Simulation summary

Task: estimate the DFT (r2SCAN) result for trigonal EuO6RuTe (P-31c, trigonal).
Answer: free-carrier plasma frequency 0.64 eV, root-mean-square Fermi velocity 0.59 ×10⁵ m/s, product of electrical resistivity ρ and carrier mean free path λ 92.2 ×10⁻¹⁶ Ω m², smallest intraband plasma frequency 0.55 eV, maximum plasma frequency 0.68 eV and ρλ product along the best axis 85.7 ×10⁻¹⁶ Ω m²

Task: estimate the r2SCAN+rVV10 result for triclinic Ag2Se3Te2 (P-1, triclinic).
Answer: free-carrier plasma frequency 3.27 eV, root-mean-square Fermi velocity 5.48 ×10⁵ m/s, product of electrical resistivity ρ and carrier mean free path λ 26.9 ×10⁻¹⁶ Ω m², smallest intraband plasma frequency 1.68 eV, maximum plasma frequency 4.23 eV and ρλ product along the best axis 17.3 ×10⁻¹⁶ Ω m²

Q: What does DFT (r2SCAN) give for cubic Ir2NTa4 (Fd-3m, cubic)?
A: The free-carrier plasma frequency is 2.57 eV, the root-mean-square Fermi velocity is 2.18 ×10⁵ m/s and the product of electrical resistivity ρ and carrier mean free path λ is 18.8 ×10⁻¹⁶ Ω m².

Task: estimate the DFT (r2SCAN) result for monoclinic CoNi6Rh2 (C2/m, monoclinic).
Answer: free-carrier plasma frequency 4.60 eV, root-mean-square Fermi velocity 2.98 ×10⁵ m/s, product of electrical resistivity ρ and carrier mean free path λ 8.89 ×10⁻¹⁶ Ω m², smallest intraband plasma frequency 3.86 eV, maximum plasma frequency 5.06 eV and ρλ product along the best axis 7.92 ×10⁻¹⁶ Ω m²

Q: What does DFT (r2SCAN) give for orthorhombic Ga5Ni3Sc2 (Cmc21, orthorhombic)?
A: The free-carrier plasma frequency is 3.79 eV, the root-mean-square Fermi velocity is 4.56 ×10⁵ m/s, the product of electrical resistivity ρ and carrier mean free path λ is 16.1 ×10⁻¹⁶ Ω m², the smallest intraband plasma frequency is 1.86 eV, the maximum plasma frequency is 5.38 eV and the ρλ product along the best axis is 8.13 ×10⁻¹⁶ Ω m².

Q: What does r2SCAN+U+rVV10 give for monoclinic lead manganite (P2/c, monoclinic)?
A: The free-carrier plasma frequency is 0.96 eV, the root-mean-square Fermi velocity is 1.19 ×10⁵ m/s, the product of electrical resistivity ρ and carrier mean free path λ is 83.3 ×10⁻¹⁶ Ω m², the smallest intraband plasma frequency is 0.85 eV, the maximum plasma frequency is 1.13 eV and the ρλ product along the best axis is 66.0 ×10⁻¹⁶ Ω m².

Q: What does DFT (r2SCAN) give for hexagonal PSn3Zr5 (P63/mcm, hexagonal)?
A: The free-carrier plasma frequency is 2.60 eV, the root-mean-square Fermi velocity is 3.60 ×10⁵ m/s, the product of electrical resistivity ρ and carrier mean free path λ is 27.3 ×10⁻¹⁶ Ω m², the smallest intraband plasma frequency is 2.31 eV, the maximum plasma frequency is 3.10 eV and the ρλ product along the best axis is 19.4 ×10⁻¹⁶ Ω m².

Task: estimate the DFT (r2SCAN) result for hexagonal Au2SnSr (P63/mmc, hexagonal).
Answer: free-carrier plasma frequency 5.49 eV, root-mean-square Fermi velocity 8.32 ×10⁵ m/s, product of electrical resistivity ρ and carrier mean free path λ 15.0 ×10⁻¹⁶ Ω m², smallest intraband plasma frequency 2.45 eV, maximum plasma frequency 6.50 eV and ρλ product along the best axis 11.0 ×10⁻¹⁶ Ω m²

Task: estimate the DFT (r2SCAN) result for Cu7Si (Fm-3m).
Answer: free-carrier plasma frequency 5.99 eV, root-mean-square Fermi velocity 8.40 ×10⁵ m/s and product of electrical resistivity ρ and carrier mean free path λ 12.1 ×10⁻¹⁶ Ω m²

Q: What does DFT (r2SCAN) give for tetragonal Co2Si3 (P-4c2, tetragonal)?
A: The free-carrier plasma frequency is 3.50 eV, the root-mean-square Fermi velocity is 3.31 ×10⁵ m/s, the product of electrical resistivity ρ and carrier mean free path λ is 15.5 ×10⁻¹⁶ Ω m², the smallest intraband plasma frequency is 2.83 eV, the maximum plasma frequency is 3.80 eV and the ρλ product along the best axis is 13.1 ×10⁻¹⁶ Ω m².

Q: What does DFT (r2SCAN) give for orthorhombic Mn2NbRh3 (Cmmm, orthorhombic)?
A: The free-carrier plasma frequency is 2.73 eV, the root-mean-square Fermi velocity is 2.93 ×10⁵ m/s, the product of electrical resistivity ρ and carrier mean free path λ is 22.6 ×10⁻¹⁶ Ω m², the smallest intraband plasma frequency is 2.45 eV, the maximum plasma frequency is 2.86 eV and the ρλ product along the best axis is 20.7 ×10⁻¹⁶ Ω m².

Q: What does DFT (r2SCAN) give for monoclinic GaMg8Rh2 (C2/m, monoclinic)?
A: The free-carrier plasma frequency is 3.89 eV, the root-mean-square Fermi velocity is 5.80 ×10⁵ m/s, the product of electrical resistivity ρ and carrier mean free path λ is 20.4 ×10⁻¹⁶ Ω m², the smallest intraband plasma frequency is 3.50 eV, the maximum plasma frequency is 4.14 eV and the ρλ product along the best axis is 18.5 ×10⁻¹⁶ Ω m².

Q: What does DFT (r2SCAN) give for tetragonal Al3Rh2Ru (P4/mmm, tetragonal)?
A: The free-carrier plasma frequency is 4.95 eV, the root-mean-square Fermi velocity is 6.75 ×10⁵ m/s, the product of electrical resistivity ρ and carrier mean free path λ is 15.5 ×10⁻¹⁶ Ω m², the smallest intraband plasma frequency is 4.51 eV, the maximum plasma frequency is 5.15 eV and the ρλ product along the best axis is 14.1 ×10⁻¹⁶ Ω m².

Q: What does DFT (r2SCAN) give for orthorhombic InMg2Sr (Cmcm, orthorhombic)?
A: The free-carrier plasma frequency is 3.52 eV, the root-mean-square Fermi velocity is 4.90 ×10⁵ m/s, the product of electrical resistivity ρ and carrier mean free path λ is 20.9 ×10⁻¹⁶ Ω m², the smallest intraband plasma frequency is 3.02 eV, the maximum plasma frequency is 3.94 eV and the ρλ product along the best axis is 16.5 ×10⁻¹⁶ Ω m².

Q: What does DFT (r2SCAN) give for hexagonal MgPdZr (P-62m, hexagonal)?
A: The free-carrier plasma frequency is 3.06 eV, the root-mean-square Fermi velocity is 2.92 ×10⁵ m/s, the product of electrical resistivity ρ and carrier mean free path λ is 16.5 ×10⁻¹⁶ Ω m², the smallest intraband plasma frequency is 2.49 eV, the maximum plasma frequency is 3.97 eV and the ρλ product along the best axis is 10.9 ×10⁻¹⁶ Ω m².

Q: What does DFT (r2SCAN) give for tetragonal GaLa5Pd2 (I4/mcm, tetragonal)?
A: The free-carrier plasma frequency is 1.64 eV, the root-mean-square Fermi velocity is 2.34 ×10⁵ m/s, the product of electrical resistivity ρ and carrier mean free path λ is 47.8 ×10⁻¹⁶ Ω m², the smallest intraband plasma frequency is 1.52 eV, the maximum plasma frequency is 1.70 eV and the ρλ product along the best axis is 45.8 ×10⁻¹⁶ Ω m².

Task: estimate the DFT (r2SCAN) result for orthorhombic Co2Mg2Sc7 (Imm2, orthorhombic).
Answer: free-carrier plasma frequency 1.93 eV, root-mean-square Fermi velocity 2.03 ×10⁵ m/s, product of electrical resistivity ρ and carrier mean free path λ 29.0 ×10⁻¹⁶ Ω m², smallest intraband plasma frequency 1.44 eV, maximum plasma frequency 2.61 eV and ρλ product along the best axis 16.3 ×10⁻¹⁶ Ω m²

Task: estimate the DFT (r2SCAN) result for tetragonal NiRh6Ru (P4/mmm, tetragonal).
Answer: free-carrier plasma frequency 5.44 eV, root-mean-square Fermi velocity 3.84 ×10⁵ m/s, product of electrical resistivity ρ and carrier mean free path λ 7.14 ×10⁻¹⁶ Ω m², smallest intraband plasma frequency 5.04 eV, maximum plasma frequency 5.62 eV and ρλ product along the best axis 6.69 ×10⁻¹⁶ Ω m²

Q: What does DFT (r2SCAN) give for monoclinic Ir4Ni3V2 (C2/m, monoclinic)?
A: The free-carrier plasma frequency is 3.63 eV, the root-mean-square Fermi velocity is 2.63 ×10⁵ m/s, the product of electrical resistivity ρ and carrier mean free path λ is 11.1 ×10⁻¹⁶ Ω m², the smallest intraband plasma frequency is 3.30 eV, the maximum plasma frequency is 3.95 eV and the ρλ product along the best axis is 9.75 ×10⁻¹⁶ Ω m².

Q: What does DFT (r2SCAN) give for tetragonal Ir4PtSc5 (P4/mmm, tetragonal)?
A: The free-carrier plasma frequency is 4.82 eV, the root-mean-square Fermi velocity is 7.14 ×10⁵ m/s, the product of electrical resistivity ρ and carrier mean free path λ is 16.6 ×10⁻¹⁶ Ω m², the smallest intraband plasma frequency is 3.14 eV, the maximum plasma frequency is 7.06 eV and the ρλ product along the best axis is 8.25 ×10⁻¹⁶ Ω m².

Task: estimate the DFT (r2SCAN) result for La2AgIn3 (Cm).
Answer: free-carrier plasma frequency 2.50 eV, root-mean-square Fermi velocity 3.17 ×10⁵ m/s, product of electrical resistivity ρ and carrier mean free path λ 29.6 ×10⁻¹⁶ Ω m², smallest intraband plasma frequency 2.21 eV, maximum plasma frequency 2.75 eV and ρλ product along the best axis 25.5 ×10⁻¹⁶ Ω m²

Q: What does DFT (r2SCAN) give for ErBe13 (Fm-3c)?
A: The free-carrier plasma frequency is 4.25 eV, the root-mean-square Fermi velocity is 6.10 ×10⁵ m/s and the product of electrical resistivity ρ and carrier mean free path λ is 17.6 ×10⁻¹⁶ Ω m².

Q: What does DFT (r2SCAN) give for Zr4NiRu (I422)?
A: The free-carrier plasma frequency is 2.91 eV, the root-mean-square Fermi velocity is 2.14 ×10⁵ m/s, the product of electrical resistivity ρ and carrier mean free path λ is 14.1 ×10⁻¹⁶ Ω m², the smallest intraband plasma frequency is 2.86 eV, the maximum plasma frequency is 3.00 eV and the ρλ product along the best axis is 13.9 ×10⁻¹⁶ Ω m².

Task: estimate the DFT (r2SCAN) result for Pd3B (Imm2).
Answer: free-carrier plasma frequency 5.29 eV, root-mean-square Fermi velocity 6.95 ×10⁵ m/s, product of electrical resistivity ρ and carrier mean free path λ 12.7 ×10⁻¹⁶ Ω m², smallest intraband plasma frequency 4.70 eV, maximum plasma frequency 5.70 eV and ρλ product along the best axis 11.1 ×10⁻¹⁶ Ω m²